First-principles data

| crystal | symmetry | system | theory | remark | result |
|---|---|---|---|---|---|
| hexagonal LiZnSb | P63mc | S substituting for Sb, 12.5% S | revPBE | - | computed energy gap between occupied and unoccupied states 0.000 eV |
| HfZrSe4 | I-4m2 | neutral Se vacancy (next to 1 Hf and 2 Zr), 30-atom cell | DFT-PBEsol | - | computed energy gap between occupied and unoccupied states 0.000 eV |
| Cd<sub>2</sub>Pb<sub>3</sub>Te<sub>5</sub> | C2/m | cadmium-site indium, 25% In doping | DFT (LDA) | - | computed energy gap between occupied and unoccupied states 0.000 eV |
| BiGe<sub>2</sub>SbTe<sub>5</sub> | Cm | antimony-site lead, 1 out of 4 | DFT-PBE | - | computed energy gap between occupied and unoccupied states 0.000 eV |
| ordered Sn<sub>0.5</sub>Si<sub>0.5</sub>O<sub>2</sub> | C222<sub>1</sub> | oxygen-site nitrogen (site 1 of 2), 1 out of 16 | HSE06@PBE | - | computed energy gap between occupied and unoccupied states 3.121 eV; total magnetic moment per cell 1 Bohr magnetons; largest atomic spin magnetic moment 0.299 Bohr magnetons |
| SC16 AsGa | - | neutral lithium interstitial, simulation box of 32 atoms | DFT-PBE | - | computed energy gap between occupied and unoccupied states 0.000 eV |
| Hg3S2Te | P3m1 | - | DFT (LDA) | - | computed energy gap between occupied and unoccupied states 0.000 eV |
| AlAsIn<sub>2</sub>Sb<sub>2</sub> | P3m1 | indium-site magnesium (next to 3 As and 1 Sb), 25% Mg doping | revPBE+D3(BJ) | - | computed energy gap between occupied and unoccupied states 0.000 eV |
| AlAs<sub>6</sub>GaIn<sub>4</sub> | P1 | neutral indium vacancy (site 2 of 4), simulation box of 36 atoms | DFT (LDA) | - | computed energy gap between occupied and unoccupied states 0.000 eV |
| ordered Sn<sub>0.2</sub>Si<sub>0.3</sub>Ge<sub>0.5</sub> | R3m | tin-site gallium (site 2 of 2), 25% Ga doping | optB88-vdW | - | computed energy gap between occupied and unoccupied states 0.000 eV |
| AlGa<sub>4</sub>InP<sub>6</sub> | R3 | gallium-site lead (site 1 of 2), 1 out of 8 | DFT (r2SCAN) | - | computed energy gap between occupied and unoccupied states 0.000 eV |
| BiMnSbTe<sub>4</sub> | - | antimony-site silicon in a sheet, 1 out of 4 | DFT-PBE | - | computed energy gap between occupied and unoccupied states 0.000 eV |
| ordered W<sub>0.25</sub>Mo<sub>0.75</sub>SSe | P3m1 | selenium-site phosphorus (site 4 of 4), 25% P doping | hybrid DFT (HSE06) | - | computed energy gap between occupied and unoccupied states 0.000 eV |
| Cd<sub>2</sub>HgTe<sub>3</sub> | I-4m2 | - | DFT-PBE | - | computed energy gap between occupied and unoccupied states 0.045 eV |
| Sn3Si4Ge7 | R3m | - | hybrid DFT (HSE06) | - | computed energy gap between occupied and unoccupied states 0.092 eV |
| NiGa2S4 | C2/m | - | DFT-PBEsol | - | computed energy gap between occupied and unoccupied states 0.000 eV |
| Hg<sub>2</sub>Mg<sub>4</sub>Se<sub>3</sub>Te<sub>3</sub> | P3m1 | - | DFT-PBEsol | - | computed energy gap between occupied and unoccupied states 0.000 eV |
| Hf<sub>2</sub>S<sub>6</sub>Ti | P-1 | titanium-site vanadium, 1 out of 4 | DFT (LDA) | - | computed energy gap between occupied and unoccupied states 0.000 eV |
| Cu<sub>7</sub>InO<sub>4</sub> | C2/m | neutral interstitial copper, simulation box of 24 atoms | DFT-PBE | - | computed energy gap between occupied and unoccupied states 0.000 eV |
| ordered WS<sub>1.25</sub>Te<sub>0.75</sub> | P3m1 | tungsten-site molybdenum (site 4 of 4), 1 out of 12 | PBE+D3(BJ) | - | computed energy gap between occupied and unoccupied states 0.000 eV |
| HfSSe | Pm | neutral interstitial hafnium, simulation box of 24 atoms | optB88-vdW | - | computed energy gap between occupied and unoccupied states 0.000 eV |
| Ag5HgSbO6 | P-31c | neutral Ag vacancy (3-fold site), 26-atom cell | DFT (r2SCAN) | doubtful: the moment doesn't fit the electron count, so bands are partly filled on this k-mesh | computed energy gap between occupied and unoccupied states 0.000 eV |
| CdO<sub>3</sub>Zn<sub>2</sub> | Cm | zinc-site manganese (site 4 of 4), 25% Mn doping | DFT-PBEsol | doubtful: the moment doesn't fit the electron count, so bands are partly filled on this k-mesh | computed energy gap between occupied and unoccupied states 0.000 eV |
| GaN<sub>6</sub>Sc<sub>4</sub>Y | P2/m | scandium-site zirconium (site 1 of 2), 25% Zr doping | DFT-PBEsol | - | computed energy gap between occupied and unoccupied states 0.000 eV |
| As<sub>2</sub>Co | P-1 | neutral cobalt vacancy, simulation box of 36 atoms | DFT-PBEsol | - | computed energy gap between occupied and unoccupied states 0.000 eV |
| AuCrO<sub>2</sub> | R-3m | neutral chromium-on-gold antisite, simulation box of 28 atoms | DFT-PBE | - | computed energy gap between occupied and unoccupied states 0.124 eV; computed largest E<sub>g</sub> near the Fermi energy 0.225 eV |
| Al<sub>3</sub>Ga<sub>2</sub>In<sub>2</sub>Sb<sub>7</sub> | Cm | neutral indium vacancy (site 1 of 2), simulation box of 42 atoms | DFT (r2SCAN) | - | computed energy gap between occupied and unoccupied states 0.000 eV |
| ordered HfTe<sub>1.5</sub>S<sub>1.5</sub> | - | neutral tellurium-on-sulfur antisite (site 3 of 3) in a sheet, biaxial strain ε<sub>∥</sub> = +1%, cell size 32 atoms | DFT (r2SCAN) | - | computed energy gap between occupied and unoccupied states 0.000 eV |
| Si3Ge2C3 | Cmm2 | P substituting for Si (next to 3 C and 1 Si), 8.33% P | DFT-PBEsol | - | computed energy gap between occupied and unoccupied states 0.000 eV |
| Ce<sub>2</sub>S<sub>6</sub>Zr | P-3m1 | cerium-site lanthanum, 1 out of 8 | DFT-PBE | - | computed energy gap between occupied and unoccupied states 0.000 eV |
| ordered MgSn<sub>0.5</sub>Ge<sub>0.5</sub>N<sub>2</sub> | Pc | nitrogen-site carbon (site 4 of 4), 12.5% C doping | HSE06@PBE | - | computed energy gap between occupied and unoccupied states 1.397 eV; total magnetic moment per cell 1 Bohr magnetons; largest atomic spin magnetic moment 0.217 Bohr magnetons |
| ordered HgSe<sub>0.5</sub>Te<sub>0.5</sub> | R3m | mercury-site gallium (next to 1 Se and 3 Te), 1 out of 14 | r2SCAN+D3(BJ) | - | computed energy gap between occupied and unoccupied states 0.000 eV |